Calculated properties

ωB97X-D3(BJ) run on gaseous NbCl5(PMe3)⁺, doublet, cation of: pentachloro(trimethylphosphine)niobium finished: Nb partial atomic charge (Hirshfeld) = 0.71 e, algebraically smallest Hirshfeld charge of an individual chlorine atom = -0.14 e, highest q_Hirshfeld among the Cl atoms = 0.00 e, sum of Hirshfeld atomic charges over the trimethylphosphine ligand = 0.80 e, Hirshfeld atomic spin population of niobium = 0.03, lowest integrated spin density on a single Cl atom (Hirshfeld partitioning) = 0.01
r2SCAN meta-GGA run on Sn substituting for Al at the Σ3 (111)[1-10] symmetric tilt grain boundary in IrAl with the CsCl structure, most stable site, one solute atom per 0.62 nm² finished: d_min(Sn-Ir) at the Sn solute = 2.79 Å, d_min(Sn-Al) at the Sn solute = 3.18 Å, net atomic charge of the Sn solute (Bader) = 0.89 e, volume of the Voronoi polyhedron around the Sn solute = 18.2 Å3
r2SCAN+rVV10 run on rutile TiO2 with 2 Ti replaced by Al and 1 by Mo in a supercell of 8 formula units, lowest arrangement found, stress-free, space group Imm2, the ideal rutile cell's axes a ≤ b (remark: not checked against measurements; another form of the cell is lower in this method; functionals give different space groups; the cell is polar, so this may be a frozen ferroelectric's response; undoped rutile TiO2 comes out much too soft; includes local shifts around the defects) finished: polarization estimated from nominal ionic charges = 10.5 μC/cm2
r2SCAN+rVV10//rev-vdW-DF2 run on dissociation of adsorbed RhF6 into adsorbed RhF5 and F on C2H5-precovered Al/Rh-terminated RhAl(110) (4.0 C2H5/nm²), 1.01 nm² cell (remark: the same calculation in rev-vdW-DF2 missed its lab check on clean surfaces' barriers; the layer rearranges into a higher form than its reference, and a lower one may exist; any barrier to entering the layer is left out; the top lies below the separated reactants or products) finished: apparent activation barrier, referenced to the gas-phase reactant = -7.56 eV
r2SCAN+rVV10 run on (101)-oriented alpha-cristobalite SiO2 with a silanol number of 4.9 OH/nm2 (all single silanols), reaction OH* + EtOH → OEt* + H2O (surface group's replacement), 1.63 nm² cell (remark: charges from the smooth valence density) finished: QTAIM charge on the reacting Si atom at the transition state = 3.25 e, QTAIM charge on the reacting H atom at the transition state = 0.66 e
a mean-field microkinetic model on RPBE//rev-vdW-DF2 (worse than guessing on published processes) run on thermal Mo(CO)6–SiH3CH3 ALD cycle for MoSi2 on the Mo/Si-terminated (110) face of tetragonal MoSi2, doses: 10 Pa for 2 s then 100 Pa for 10 s, with 5 s purges (remark: this model missed its lab check; growth from the precursor alone may be false; the model has no sink for the precursor's carbon, so any that stays limits growth; saturation is unsure, as dense layers rebuild the surface; no growth of MoSi2, with solid C favoured; that may be false, as this functional puts deposition too far uphill) finished: net Mo deposition per ALD cycle at 100 °C = 0.00 atoms/nm², net Si deposition per ALD cycle at 100 °C = 0.00 atoms/nm², net Mo deposition per ALD cycle at 200 °C = 0.00 atoms/nm², net Si deposition per ALD cycle at 200 °C = 0.00 atoms/nm², net Mo deposition per ALD cycle at 300 °C = 0.00 atoms/nm², net Si deposition per ALD cycle at 300 °C = 0.00 atoms/nm²
harmonic transition-state theory on RPBE//rev-vdW-DF2 run on CH3CH2OH* → CH2CH2OH* + H* on Rh(111) with 2.5 Me-amd per nm², 1.57 nm² cell, Me-amd: N,N'-dimethylacetamidinate finished: log10 of the backward rate constant in site⁻¹ s⁻¹ at 300 °C and unit coverages = 11.3
HSE06 hybrid DFT run on HfO2 (polar orthorhombic, No. 29) doped with Al and P on 3.12% and 3.12% of the cation sites respectively, stress-free, one quasi-random Hf30AlPO64 cell, single domain, axis 1 the long one and 3 along the polarization as counted from fluorite (remark: not checked against measurements; a more distorted form of the stress-free polar phase is lower) finished: C11 = 281 GPa, C22 = 371 GPa, C33 = 377 GPa, C23 = 126 GPa, C13 = 81 GPa, C12 = 106 GPa
r2SCAN on r2SCAN+rVV10 geometries run on (111)-oriented CoSi2 with a bare surface ending in the atomic planes Si, Co, Si, Al atom (bonded to 3 N, and to Co of the surface) of intact adsorbed Al(NMe2)3, coverage 0.91 per nm² finished: ground-state Bader charge of Al = 2.27 e, Q_Bader of Al (final state, incl. core-hole charge) = 1.84 e, adsorbate Bader electron gain in the core-hole state (overstates charge transfer) = 1.21
HISS run on zincblende Si0.5Ge0.5, pair made of a vacancy on the Si sublattice and a H interstitial, an ordered alloy, net spin 0 μB at charge +1 and 1 μB at charge 0 (remark: such values missed their lab check) finished: relaxation energy in charge state +1, from the equilibrium geometry of charge state 0 = 0.16 eV, Huang–Rhys factor for lattice relaxation after the charge-state change 0 → +1, evaluated in charge state +1 = 14, effective phonon energy at charge +1, +1/0 configuration coordinate = 12 meV, relaxation energy in charge state 0, from the equilibrium geometry of charge state +1 = 0.06 eV, Huang–Rhys factor for lattice relaxation after the charge-state change +1 → 0, evaluated in charge state 0 = 4.7, effective phonon energy at charge 0, +1/0 configuration coordinate = 12 meV
HISS run on an O vacancy with added H near the interface of amorphous HfO2 on amorphous Al2O3, 0.9 Å into the amorphous HfO2 from interface 1 (remark: one site in one model; a metastable level in HSE06; its depth differs with its charge; the same calculation in HSE06 missed its lab check) finished: 0/-1 trap level above the valence band edge of amorphous HfO2 = 4.83 eV
DD-RSH-CAM run on cubic ordered Ga0.75Al0.25P (space group No. 215), W dopant on a Ga site, an ordered alloy (remark: spin-orbit coupling matters here, and is left out; less sure for a partly filled d or f shell) finished: donor level (+/0) above E_v = 1.29 eV, donor ionization energy (+/0) = 1.09 eV, acceptor ionization energy (0/−) = 1.90 eV, acceptor level (0/−) below E_c = 0.48 eV
B3LYP-D4/C-PCM run on intermediate of the aqueous Si(OH)3-N(CH3)SiH3 + HF2⁻ reaction (Si–N cleavage, SiCN cluster model), 3 further explicit waters, etchant at 1 mol/L, associative path; at this point: adduct finished: distance between the central Si and the leaving N = 2.013 Å, length of the new Si-F bond = 1.710 Å, angle subtended at the central atom by the added group and the leaving group = 175 °
r2SCAN meta-GGA run on rhombohedral perovskite LAO, N dopant on an O site, charge +3, C1 symmetry, local vibrational mode: the highest of 3 found about its light atoms finished: kinetic energy distribution (KED) fraction for the N atom in the defect = 0.42, fractional contribution to the mode kinetic energy from an O atom in the neighbourhood of the defect = 0.16, normalized kinetic energy distribution (KED) weight in the mode for a neighboring Al atom 1.83 Å away from the defect's N = 0.16, normalized kinetic energy distribution (KED) weight in the mode for a neighboring O atom 1.46 Å away from the defect's N = 0.12, normalized kinetic energy distribution (KED) weight in the mode for a neighboring O atom 1.50 Å away from the defect's N = 0.10, vibration angle of the defect's N atom with respect to the c-axis = 58 °
r2SCAN meta-GGA run on zircon-type hafnium orthosilicate, vanadium dopant on a Hf site, in its lowest form at each charge (remark: the supercell may bias an open shell's anisotropy; not checked against measurements) finished: strain derivative of the formation energy in charge state 0 under tensile biaxial strain in the (001) plane = 122 meV/%, strain derivative of the defect formation energy under uniaxial tension along [100], charge state 0 = 58 meV/%
r2SCAN meta-GGA run on amorphous 2:1:1 indium-gallium-zinc oxide, O atom (bonded to 3 In and 1 Ga; 2.48 Å from the defect) at interstitial H (charge -1; as H on metal; nearest metals In at 1.8 Å, Ga at 1.9 Å, Ga at 2.7 Å, Ga at 3.2 Å and In at 3.2 Å) (remark: such values missed their lab check; a learned potential made the glass; the structure isn't a minimum in HSE06; usually not the lowest form at this charge; includes a lasting rearrangement of the glass) finished: electric quadrupole coupling constant C_Q of the O-17 nucleus = 3.47 MHz, electric field gradient asymmetry parameter = 0.58